Simulation summary

When In6NP3Sb2 (P3m1) is calculated with PBEsol, the density of electronic states g(E) within roughly 0.4 eV on either side of the Fermi level is 0.092 states/eV per atom.
We ran PBEsol on CuGaSe2 (#123) (-1.5% strain applied along the [001] axis) (remark: doubtful) and found that its average transverse strain is 0.338 %.
When BaCaSn2O6 (#123) is calculated with PBEsol, the calculated direct band gap is 2.010 eV.
We ran PBE+U on TiGeO4 (#65) (remark: without LO-TO splitting) and found that its highest-frequency Γ mode without LO–TO splitting is 773 cm^-1.